Computed values

Q: What does RPBE//r2SCAN+rVV10 give for the reaction O-HfI3* + H2O → O-HfI2(OH)* + HI (co-reactant's ligand exchange; following O-H* + HfI4 → O-HfI3* + HI; the grafted Hf is bonded to one O and one OH of the surface) on α-cristobalite SiO2(101) surface with a single-silanol density of 4.9 nm⁻² (surface supercell of 1.63 nm²) (remark: r2SCAN+rVV10 missed its lab check on barriers)?
A: The activation energy from the adsorbed state is 0.98 eV, the ΔE‡ measured from the infinitely separated reactants is 0.19 eV, the reverse activation barrier with an intermediate as starting state is 0.03 eV and the ΔE‡_overall, largest rise from any state to a subsequent one, desorption step included is 1.10 eV.

Q: What does HSE06-D3(BJ)//r2SCAN+rVV10 with a ωB97M-V cluster correction give for the reaction GeCl2(g) + Cl* → GeCl3* (insertion in a surface bond) at a surface Si atom on Cl-covered Si(110) (1.25 nm² cell) (remark: not checked against measurements; includes the strain of a crowded layer)?
A: The activation energy from the adsorbed state is 2.27 eV, the ΔE‡ measured from the infinitely separated reactants is 1.81 eV, the barrier for the reverse reaction is 1.31 eV and the E_a,overall (largest energy increase from any state to a later one) is 2.27 eV.